| crystal | symmetry | system | functional | remark | result |
|---|---|---|---|---|---|
| ZnSiO3 (zinc metasilicate) | R3c, no. 161 | - | SCAN+rVV10 | - | computed band gap 4.47 eV |
| (11-20) CaLaPTe surface | R3m, no. 160 | film thickness 6.5 Å | mBEEF | - | computed smallest direct gap 1.012 eV |
| (100) YHOSe surface | P21/m, no. 11 | film thickness 10.3 Å | r²SCAN+D3(BJ) | - | electron affinity 2.83 eV |
| Ni3In | P63/mmc, no. 194 | Cu atom occupying a Ni lattice site, substituted fraction x = 1/18 | r²SCAN | doubtful | substitution energy 0.03 eV |
| NaH4AsO5 | P21/m, no. 11 | Si atom occupying an As lattice site, substituted fraction x = 1/4 | HSE | - | lattice constant a 5.765 Å; lattice constant b 7.118 Å; lattice constant c 5.780 Å; mean distance from the doped site to its 4 nearest neighbours 1.630 Å; change in volume per atom 1.059 % |
| Y2Ti2O5S2 (YTOS) | I4/mmm, no. 139 | (101) surface, film thickness 7.4 Å | r²SCAN | - | ionization energy 5.16 eV |
| As2OS2 | P1, no. 1 | - | OFR2 | doubtful: it includes the strain energy of another functional's geometry | formation energy -0.46 eV/atom |
| CaLaCuSe2Te | Cmcm, no. 63 | neutral Cu-on-Te antisite defect, supercell size: 36 atoms, reference: pure elements | PET-MAD-S 1.6 (machine-learned potential) | - | formation energy 3.66 eV |
| In3Ga3AsSb5 | Cm, no. 8 | - | optB88-vdW | - | density of states within about 0.4 eV of the Fermi level 0.084 states/eV per atom |
| Mg3Zn3S5Se | Cm, no. 8 | neutral Zn-on-Mg antisite defect (next to 4 S), supercell size: 36 atoms, reference: pure elements | PBEsol+D3 | doubtful: it includes the strain energy of another functional's geometry | formation energy 1.44 eV |
| RbNbI6 | R-3, no. 148 | - | PET-OMAD-S (machine-learned potential) | - | elastic constant C44 6.97 GPa; highest zone-centre vibration of the computed cell 166.8 cm⁻¹; Poisson's ratio (Hill average) 0.344; longitudinal speed of sound in a polycrystal 1.718 km/s; transverse speed of sound in a polycrystal 0.837 km/s; elastic Debye temperature 82.89 K |
| Pb2SeTe | I41/amd | neutral Se-on-Pb antisite, 32-atom cell, from the pure elements | optB86b-vdW | doubtful: it includes the strain energy of another functional's geometry | formation energy 2.04 eV |
| (111) PuRh3 surface | Pm-3m, no. 221 | film thickness 9.1 Å | LDA (VWN) | doubtful: it includes the strain energy of another functional's geometry | surface energy 2.32 J/m2 |
| (001) CoCu2 surface | P2/m, no. 10 | film thickness 6.2 Å | HSEsol | doubtful: the run may have ended in a false, metastable or unconverged electronic or spin state | work function 4.78 eV |
| (11-20) Sc4Pt2CuZn surface | R-3m, no. 166 | film thickness 9.2 Å | HISS | doubtful: it includes the strain energy of another functional's geometry | surface energy 1.38 J/m2 |
| La2AgAl7 | P4mm | - | r²SCAN | - | lattice constant a 4.359 Å; lattice constant c 11.12 Å |
| Ti2NbGe2 | P4/mbm, no. 127 | neutral vacancy on the Ge sublattice, 40-atom host supercell | AM05 | - | density of states within about 0.4 eV of the Fermi level 0.654 states/eV per atom |
| ordered WSe1.5Te0.5 | P2/m, no. 10 | - | rVV10 | - | bulk modulus 48 GPa |
| (101) Fe5Al4Si surface | P4/mmm, no. 123 | film thickness 8.3 Å | r²SCAN | doubtful | work function 3.99 eV |
| half-Heusler TiIrAs | - | - | MACE-MPA-0 (machine-learned potential) | - | lowest optical phonon at the zone centre (negative if imaginary) 171.0 cm⁻¹ |
| TaIr17Al54 | R3m, no. 160 | - | HSE | - | density of states within about 0.4 eV of the Fermi level 0.134 states/eV per atom |
| Pd8Cd5Au3Bi2 | Cm, no. 8 | - | GGA-PBEsol | - | formation energy -0.23 eV/atom |
| CrMn2Al | P4/mmm, no. 123 | Ga atom occupying an Al lattice site, doped with 12.5% gallium | r²SCAN+rVV10 | doubtful | density of states within about 0.4 eV of the Fermi level 0.666 states/eV per atom; spin polarisation near the Fermi level -32.66 %; net spin moment of the cell 33.02 μB; largest spin moment on one atom 3.685 μB |
| (100) Y3Ge2 surface | P4/mbm, no. 127 | film thickness 7.5 Å | SevenNet-l3i5 (machine-learned potential) | - | surface energy 0.97 J/m2 |